Calculated properties

| formula | symmetry | theory | remark | ΔH_f [eV atom⁻¹] |
|---|---|---|---|---|
| BaGd2PdO5 | #127 | DFT (r2SCAN) | - | -2.9 |
| Pd2AlS3 | #8 | WC | doubtful: it includes the strain energy of another functional's geometry | -0.6 |
| Hf6AlAs2 | #189 | TM | doubtful: it includes the strain energy of another functional's geometry | -0.7 |
| Mg2CoRhSi | Pmc21 | DFT (PBEsol) | - | -0.4 |